Computed values

According to HSE06 ΔSCF on r²SCAN+rVV10 geometries, a surface Zr atom (bonded to 6 O, and to Cl of the adsorbate; 1.6 Å below the adsorbate-free surface's top heavy atom; one of 2 alike) beside the adsorbed product of the step O-H* + SiCl4 → O-SiCl3* + HCl on (-111)-oriented monoclinic ZrO2 after surface hydroxylation (4.5 × 10¹⁴ OH/cm² in bridging sites) (adsorption density 0.75 nm⁻²) (remark: its lab check passed, but had no case like this; the product may have lower forms; less sure for a transition metal in a compound) has a core-level Zr 3d5/2 binding-energy shift (relative to the substrate's own line) of -0.01 eV.
According to HSE06 ΔSCF on r²SCAN+rVV10 geometries, a Zr atom (in C9H24N3Zr; bonded to 3 N, and to 2 O of the surface) of the adsorbed product of the step O-H* + Zr(NEtMe)4 → O-Zr(NEtMe)3* + HNEtMe on α-cristobalite SiO2(101) surface with 4.9 single silanol groups per nm² (adsorption density 0.61 nm⁻²) (remark: not checked against measurements; the product may have lower forms; less sure for a transition metal in a compound) has a core-level Zr 3d5/2 binding-energy shift (relative to Zr bonded to 4 N in gaseous Zr(NEtMe)4) of 0.90 eV.